According to r2SCAN, the (100) facet of Nb-W compound Nb5W2 in No. 139 (film thickness 6.4 Å) has a D(E) averaged from about 0.2 eV below to about 0.2 eV above EF of 1.094 states/eV per atom.
According to PBEsol, the (100) facet of Cu-In compound Cu5In in No. 65 (film thickness 7.6 Å) (remark: doubtful) has a D(E) averaged from about 0.2 eV below to about 0.2 eV above EF of 0.348 states/eV per atom.
According to PBEsol, the (101) surface of Ir2PdGa3 in P4/mmm (5.6 Å film) has a D(E) averaged from about 0.2 eV below to about 0.2 eV above EF of 0.477 states/eV per atom.
At the PBEsol+SOC level, the (110) facet of Mn-Ru-Co-Sn compound MnRuCoSn in No. 216 (film thickness 4.3 Å) shows a D(E) averaged from about 0.2 eV below to about 0.2 eV above EF of 1.234 states/eV per atom, a largest single-site spin moment (m_max) of 2.856 μ_B and a maximum on-site orbital magnetic moment (absolute value) of 0.076 μ_B.
At the HSE06 level, the (100) facet of Pd-Au-Ga compound Pd2AuGa2 in No. 127 (film thickness 10.7 Å) (remark: doubtful) shows a D(E) averaged from about 0.2 eV below to about 0.2 eV above EF of 0.371 states/eV per atom.
According to PBEsol, a (100) film of LaZnGa3 (about 9 Å thick, with Tl for the outermost Ga) (remark: doubtful) has a D(E) averaged from about 0.2 eV below to about 0.2 eV above EF of 0.387 states/eV per atom.
According to vdW-DF2, the (110) facet of Rh-Ag compound RhAg8 in No. 139 (film thickness 12.0 Å) has a D(E) averaged from about 0.2 eV below to about 0.2 eV above EF of 0.403 states/eV per atom.
According to LDA, the Mg-Sc-Pt compound Mg2Sc2Pt3 in No. 166 has a D(E) averaged from about 0.2 eV below to about 0.2 eV above EF of 0.529 states/eV per atom.
At the LDA level, the (010) facet of In2AlN2P in No. 44 (film thickness 10.0 Å) shows a D(E) averaged from about 0.2 eV below to about 0.2 eV above EF of 0.112 states/eV per atom.
According to HSE06, the (11-20) facet of Ca-Au-Al compound CaAu2Al in No. 166 (film thickness 4.5 Å) (remark: doubtful) has a D(E) averaged from about 0.2 eV below to about 0.2 eV above EF of 0.277 states/eV per atom.
According to r²SCAN+SOC, the (110) facet of Zr-Pd-Zn compound ZrPd4Zn5 in No. 123 (film thickness 4.3 Å) (remark: doubtful) has a D(E) averaged from about 0.2 eV below to about 0.2 eV above EF of 0.588 states/eV per atom.
At the MS-PBEl level, BaPd2SnSb in P4/nmm (remark: doubtful) shows a D(E) averaged from about 0.2 eV below to about 0.2 eV above EF of 0.476 states/eV per atom.